Computed values

Calculations on Ba$_2$U(SH)S$_4$ (space group Cmc2$_1$) with r2SCAN+rVV10 yield a formation energy of -1.77 eV per atom. Calculations on MgHf$_6$Rh$_5$ (space group Immm) with r²SCAN yield a formation energy of -0.69 eV per atom. Calculations on K4MnF6 (space group R-3c) with r2SCAN+U yield a formation energy of -2.98 eV per atom. With r²SCAN, we obtain for YTa2Al4 (space group I4/mmm) a formation energy of -0.43 eV per atom. With r²SCAN, we obtain for Pt$_4$Cu$_3$B$_3$ (space group I$\bar{4}$3d) a formation energy of -0.21 eV per atom. With r²SCAN, we obtain for Rh$_2$Cu (space group C2/m) a formation energy of 0.07 eV per atom. Calculations on Fr2AgCmBr6 (space group Fm-3m) with r2SCAN+rVV10 yield a formation energy of -1.76 eV per atom. With r2SCAN+U, we obtain for Fe$_3$O$_2$F$_4$ (space group Pm) a formation energy of -2.22 eV per atom. With r²SCAN, we obtain for YCoSn (space group C2/m) a formation energy of -0.38 eV per atom. With r²SCAN, we obtain for BaRu2C2 (space group Fddd) a formation energy of 0.04 eV per atom. Calculations on Sr2InSnSe5 (space group Cmc21) with r2SCAN+rVV10 yield a formation energy of -1.35 eV per atom. Calculations on CaGd$_2$Po$_4$ (space group P2/m) with r2SCAN+rVV10 yield a formation energy of -1.39 eV per atom. Calculations on Pd$_9$Cu$_2$In (space group P4/mmm) with r²SCAN yield a formation energy of -0.19 eV per atom. With r²SCAN, we obtain for ScCo$_3$Ru$_3$P$_4$ (space group P$\bar{6}$m2) a formation energy of -0.75 eV per atom. Calculations on Sc$_2$Au$_4$ZnSn (space group R$\bar{3}$m) with r²SCAN yield a formation energy of -0.62 eV per atom. Calculations on Zr$_2$SiAs$_3$ (space group P$\bar{4}$m2) with r²SCAN yield a formation energy of -0.90 eV per atom.